Ag4Ge2S7Zn (space group Cc)
functional: HSE06
average volume per atom: 22.2 A^3/atom